First-principles data

[PET-OMat-S (machine-learned potential)] Mg2CdZn3O6 [R3], +2.4% uniaxial strain along [0001], other dimensions held: strain energy = 3.707 meV per atom, uniaxial stress (tension positive) = 3.825 GPa
[PBE+D3] Sr₂ZnBi₂ [Ibam], +2.4% uniaxial strain along [001]: strain energy = 2.939 meV per atom, uniaxial stress (tension positive) = 1.108 GPa
[PET-OMat-S (machine-learned potential)] FeNi₂ [Cmmm], -0.75% biaxial strain in the (100) plane: strain energy = 0.788 meV per atom, mean in-plane stress σ∥ (positive = tensile) = -1.585 GPa
[r²SCAN+D3(BJ)-ATM] ordered Mg₀.₅Zn₀.₅O [R3m], +2.4% biaxial strain in the (0001) plane, other dimensions held: strain energy = 13.43 meV per atom, mean in-plane stress σ∥ (positive = tensile) = 7.288 GPa
[DFT-PBEsol] alpha-LiAlO₂ [R3̄m], +2.4% biaxial strain in the (0001) plane, other dimensions held: strain energy = 13.10 meV per atom, mean in-plane stress σ∥ (positive = tensile) = 10.86 GPa
[non-SCC DFTB (tight binding)] SiO2 [C2/c], +3% uniaxial strain along [001]: strain energy = 1.502 meV per atom, uniaxial stress (tension positive) = 1.178 GPa
[DFT-PBEsol] Pb₃CdSeTe₃ [Pmmm], -3.6% uniaxial strain along [010] (remark: doubtful): strain energy = 17.14 meV per atom
[MACE-MPA-0 (machine-learned potential)] ordered AlP₀.₅As₀.₅ [R3m], +0.5% uniaxial strain along [0001]: strain energy = 0.228 meV per atom, uniaxial stress (tension positive) = 0.667 GPa
[DFT-PBEsol] GaSb₃SeTe₅ [Imm2], -1% uniaxial strain along [010]: strain energy = 1.363 meV per atom, uniaxial stress (tension positive) = -1.433 GPa
[AM05] Ba₈NBi₄F [C2/m], +0.5% uniaxial strain along [001]: strain energy = 0.167 meV per atom, uniaxial stress (tension positive) = 0.274 GPa
[DFT (LDA)] Bi₃SbTe₆, 2D slab, +3.2% biaxial strain in its plane: strain energy = 15.54 meV per atom, avg. in-plane σ2D (tension > 0) = 2.260 N/m
[DFT-PBEsol] ordered Mg₀.₈Zn₀.₂O [R3̄m], -0.5% uniaxial strain along [0001]: strain energy = 0.264 meV per atom, uniaxial stress (tension positive) = -1.553 GPa
[GFN1-xTB (tight binding)] ordered Si₀.₅Ge₀.₅ [R3̄m], +2% biaxial strain in the (10-10) plane: strain energy = 8.268 meV per atom, mean in-plane stress σ∥ (positive = tensile) = 2.777 GPa
[rigid-ion Morse (force field)] ordered Ge₀.₂₅Si₀.₇₅O₂ [P2/m], +3% uniaxial strain along [100]: strain energy = 8.052 meV per atom, uniaxial stress (tension positive) = 9.716 GPa
[PET-OMAD-S (machine-learned potential)] rhombohedral Al₄C₃, -2% uniaxial strain along [0001]: strain energy = 5.108 meV per atom, uniaxial stress (tension positive) = -7.140 GPa
[SevenNet-0 (machine-learned potential)] zircon GdVO₄, +2% biaxial strain in the (001) plane, other dimensions held: strain energy = 8.168 meV per atom, mean in-plane stress σ∥ (positive = tensile) = 4.311 GPa
[rigid-ion Morse (force field)] ordered BaZr₀.₅Ti₀.₅O₃ [P4mm], +3% biaxial strain in the (110) plane (remark: doubtful): strain energy = 24.40 meV per atom, mean in-plane stress σ∥ (positive = tensile) = 8.981 GPa
[optB88-vdW] Li₂W₂O₇ [P1̄], -2% biaxial strain in the (001) plane: strain energy = 3.547 meV per atom, mean in-plane stress σ∥ (positive = tensile) = -2.263 GPa
[SevenNet-0 (machine-learned potential)] ordered Hf₀.₂₅Ti₀.₇₅N [P4/mmm], +1% biaxial strain in the (001) plane: strain energy = 4.322 meV per atom, mean in-plane stress σ∥ (positive = tensile) = 6.619 GPa
[MACE-MPA-0 (machine-learned potential)] Ti₃Rh₅ [Pbam], +1.12% shear strain between [100] and [001]: strain energy = 0.509 meV per atom, shear stress σs = 0.995 GPa
[PET-OMat-S+D3(BJ) (machine-learned potential)] Ga₂SiTe [P3m1], +2% biaxial strain in the (0001) plane, other dimensions held: strain energy = 8.219 meV per atom, mean in-plane stress σ∥ (positive = tensile) = 2.480 GPa
[SevenNet-l3i5 (machine-learned potential)] Ta3NbC4 [Pm-3m], +0.8% biaxial strain in the (001) plane: strain energy = 3.218 meV per atom, mean in-plane stress σ∥ (positive = tensile) = 5.625 GPa
[EAM (force field)] PtAgCu₃ [Cm], +2.25% shear strain between [010] and [001]: strain energy = 0.659 meV per atom, shear stress σs = 0.703 GPa
[DFT-PBEsol] CsTe₂O₆ [R3̄m], +2% biaxial strain in the (11-20) plane: strain energy = 8.767 meV per atom, mean in-plane stress σ∥ (positive = tensile) = 4.321 GPa